Computed values

Compound	Case	Functional	Remark	Minimum harmonic wavenumber among the band's modes [cm^-1]	Harmonic vibrational frequency of the band's highest mode [cm^-1]
hydroxylated m-HfO2(-111) with 2.3 terminal and 2.3 bridging OH groups per nm²	band of the wag of CH2 bonded to Al and C (mixed with the rock of CH3 bonded to C; 2 modes per cell) at the reacting site after the step O-H* + AlEt3 → O-AlEt2* + C2H6, 1.3 nm² cell	r2SCAN+rVV10	such values missed their lab check in r2SCAN+rVV10; the product may have lower forms	1209	1214